At the HSE06 level, an N dangling bond + H, backed by two Si, near the interface of Si3N4 on polar GaN faces (Si3N4/GaN interface #1 (Ga-polar, (0001)), 3.3 Å on the amorphous Si3N4 side) (remark: one site in one model; shallow levels aren't counted; a lower structure may be missing; a form with H as a separate proton is probably lower) shows a stable charge across the gap of GaN of 0.00 e.